First-principles data

| Crystal | Symmetry | Theory | Remark | Energy of mixing from ScOCl and VOCl in the Pmmn structure [meV/atom] |
|---|---|---|---|---|
| ScVO2Cl2 | Pmm2 | rev-vdW-DF2 | doubtful: it includes the strain energy of another functional's geometry | 21.29 |